| Crystal | Symmetry | System | Functional | Remark | Result |
|---|---|---|---|---|---|
| rhombohedral Ir$_{2}$Cu$_{3}$ | R$\bar{3}$m | - | PBEsol | without LO-TO splitting | highest zone-center phonon frequency 259 cm-1 |
| FeNi5B4 | C2/m | - | MACE-MPA-0 (machine-learned potential) | - | elastic Debye temperature 507.2 K |
| trigonal Ga$_{8}$RhSe$_{7}$ | P$\bar{3}$m1 | long dopant–dopant distance | WC | doubtful: it includes the strain energy of another functional's geometry | interaction energy of the pair (negative for attraction) -1.399 eV |
| cubic iron monosilicide (FeSi) | Pm$\bar{3}$m | Ga$_{Si}$ center, 1 out of 16 | r²SCAN+rVV10 | - | substitution energy 0.49 eV |